Within PET-OMat-S (machine-learned potential), Sc5HfAg4 (P4/mmm) is found to have a Hill-averaged shear modulus G_H of 31.17 GPa, a Hill-averaged Young's modulus of 82.45 GPa, an elastic modulus C11 of 105.8 GPa, an elastic modulus C12 of 60.12 GPa, an elastic modulus C13 of 67.07 GPa and an elastic modulus C33 of 97.71 GPa.
Within MS2, YbI2 (ytterbium diiodide) (Pnnm) (+5.4% [001]/[100] shear strain) (remark: 4f levels left out) is found to have a calculated energy gap of 3.89 eV.
SmHO2 (P21/m) was studied in PBEsol, where its mean Sm-site bond distance (CN = 7) equals 2.378 Å.
Within PBEsol, Sc5Mn4Cu (P4/mmm) is found to have a ΔH_f of 0.05 eV per atom.
AuBi (P63/mmc) was studied in WC, where its ΔH_f equals -0.08 eV per atom.
Within PBEsol, In2GaAlP4 (R3m) (biaxially strained by +1.6% in the (0001) plane) is found to have an electron effective mass m* of 0.11 mₑ.
Within N12-SX, In2AsPS6 (Pmmm) is found to have a calculated energy gap of 2.00 eV.
BaVI4 (P2/m) (up-up-down magnetic order) was studied in LDA+U, where its largest local magnetic moment (spin contribution) equals 2.780 μB and its total energy difference ΔE relative to the FM-initialised state equals -0.574 meV per V atom.